DFT results

Crystal & Space group & System & Functional & Remark & Directional harmonic mean hole mass ⟨1/mh*⟩⁻¹ [m_0] \\
\hline
GaAlP2 & P3m1 & -1.6% uniaxial strain along [0001] & BLYP & - & 0.398 \\
BaCaOSe & P4/mmm, tetragonal & - & GLLB-SC & doubtful & 1.227 \\